InAl3O6 (space group R3), Sn substituting for In, 1 in 4 / GGA-PBEsol / total magnetization of the cell 0.924 μ_B / largest on-site spin moment 0.311 μ_B
Sn2GeSi3N8 (space group Pm, No. 6), neutral vacancy on the silicon sublattice (site 2 of 3), supercell size: 28 atoms / GGA-PBE (remark: doubtful: the moment doesn't fit the electron count, so bands are partly filled on this k-mesh) / total magnetization of the cell 1.83 μ_B / largest on-site spin moment 0.531 μ_B
InGa3Al2N6 (space group P3m1, No. 156), neutral vacancy on the nitrogen sublattice (site 4 of 6), supercell size: 36 atoms / PBEsol+D3 (remark: doubtful) / total magnetization of the cell 0.945 μ_B
AlPS2Se2 (space group P-4, No. 81), neutral vacancy on the phosphorus sublattice, supercell size: 24 atoms / PBE0 (remark: doubtful) / total magnetization of the cell 1 μ_B
t-hafnia, niobium at the hafnium position, -2% biaxial strain in the (001) plane, 1/8 doping / GGA-PBEsol / total magnetization of the cell 1 μ_B
CuPt-ordered In2PAs (space group R3m), neutral In-on-P antisite, 28-atom cell / GGA-PBE (remark: doubtful: the moment doesn't fit the electron count, so bands are partly filled on this k-mesh) / total magnetization of the cell 1.245 μ_B / largest on-site spin moment 0.158 μ_B
manganese(II) sulfide (space group Cmc21, No. 36), arsenic at the sulfur position, substituted fraction x = 1/16 / optB88-vdW / total magnetization of the cell 1 μ_B / largest on-site spin moment 4.082 μ_B
Mg3S2Se (space group P3m1, No. 156), silver at the magnesium position (next to 3 S and 1 Se), substituted fraction x = 1/12 / BLYP (remark: doubtful: the moment doesn't fit the electron count, so bands are partly filled on this k-mesh) / total magnetization of the cell 0.732 μ_B / largest on-site spin moment 0.162 μ_B
ceria (CeO2) (space group Fm-3m), La substituting for Ce, 25% La / GGA-PBEsol (remark: doubtful) / total magnetization of the cell 0.100 μ_B / largest on-site spin moment 0.012 μ_B
ordered Ge1.5Si1.5N4 (space group R3, No. 146), neutral vacancy on the nitrogen sublattice (next to 2 Ge and 1 Si), supercell size: 28 atoms / GGA-PBE / total magnetization of the cell 1 μ_B / largest on-site spin moment 0.121 μ_B
Mg2GeSiO6 (space group R3, No. 146), neutral vacancy on the magnesium sublattice (site 1 of 2), supercell size: 40 atoms / GGA-PBEsol / total magnetization of the cell 2 μ_B / largest on-site spin moment 0.237 μ_B
ordered Ge0.75Si0.25O2 (space group C2, No. 5), aluminum at the germanium position (site 2 of 2), substituted fraction x = 1/6 / GGA-PBE / total magnetization of the cell 1 μ_B / largest on-site spin moment 0.216 μ_B
Ti4N4SO (space group Cm, No. 8), carbon at the nitrogen position (site 1 of 2), substituted fraction x = 1/12 / r²SCAN / total magnetization of the cell 1 μ_B / largest on-site spin moment 0.373 μ_B
GaAl3N4 (space group P-43m), C substituting for N, 25% C / PBE+D3 / total magnetization of the cell 0.995 μ_B / largest on-site spin moment 0.560 μ_B
GeSi2 (space group P3m1, No. 156), arsenic at the silicon position (next to 4 Si), substituted fraction x = 1/16 / r²SCAN (remark: doubtful: the moment doesn't fit the electron count, so bands are partly filled on this k-mesh) / total magnetization of the cell 0.775 μ_B / largest on-site spin moment 0.040 μ_B
In3GaTeSe3 (space group P3m1, No. 156), arsenic at the selenium position (site 3 of 3), 8.33% As-doped / PBE+D4 (remark: doubtful) / total magnetization of the cell 0.159 μ_B / largest on-site spin moment 0.034 μ_B
titania (space group P6222, No. 180), bromine at the oxygen position, 16.7% Br-doped / r²SCAN / total magnetization of the cell 1 μ_B / largest on-site spin moment 0.447 μ_B
K2AgAs (space group Cmcm), Sn substituting for As, 25% Sn / PBE+D3(BJ) / total magnetization of the cell 1 μ_B / largest on-site spin moment 0.480 μ_B
Mg2SnSiN4 (space group I-4, No. 82), neutral vacancy on the tin sublattice, supercell size: 32 atoms / GGA-PBE / total magnetization of the cell 4 μ_B / largest on-site spin moment 0.707 μ_B
KMnO2 (space group Pnma, No. 62), neutral vacancy on the oxygen sublattice (5-fold site), supercell size: 32 atoms / rSCAN / total magnetization of the cell 1.998 μ_B / largest on-site spin moment 4.042 μ_B
Na2Mn2AsSb (space group P4mm, No. 99), germanium at the arsenic position, substituted fraction x = 1/4 / GGA-PBEsol (remark: doubtful) / total magnetization of the cell 0.166 μ_B / largest on-site spin moment 3.388 μ_B
SnSiO4 (space group P2), Sb substituting for Sn (site 2 of 2), 1 in 6 / TPSS / total magnetization of the cell 1 μ_B / largest on-site spin moment 0.205 μ_B
ScB7N8 (space group Cm, No. 8), neutral vacancy on the nitrogen sublattice (site 7 of 8), supercell size: 48 atoms / r²SCAN (remark: doubtful) / total magnetization of the cell 1 μ_B
Ca2NBr (space group R-3m), neutral Br interstitial, under +2.25% of biaxial strain in the (0001) plane (on the ordered crystal's own axes), 28-atom cell / GGA-PBEsol / total magnetization of the cell 1 μ_B / largest on-site spin moment 0.598 μ_B